Calculated properties

| compound | space group | system | method | unit-cell edge length a [angstrom] | c-axis length [angstrom] | average bond length at the dopant site (3 nearest neighbors) [angstrom] | relative change in mean atomic volume [%] |
|---|---|---|---|---|---|---|---|
| ordered ZrS₁.₅Te₀.₅ | #156 | phosphorus-for-sulfur substitution (site 1 of 3), 8.33% P-doped, at a (0001) biaxial strain of +3% (ordered structure's axes) | PBE+D3(BJ) | 3.702 | 12.15 | 2.476 | 0.352 |